Calculated properties

hybrid DFT (HSE06) run on (11-20)-oriented trigonal BaVAsO6 surface (space group P312), 7.5 Å thin film finished: theoretical E_g (direct) = 3.271 eV
WC run on tetragonal MgScNO (space group P4/mmm) finished: theoretical energy gap = 0.80 eV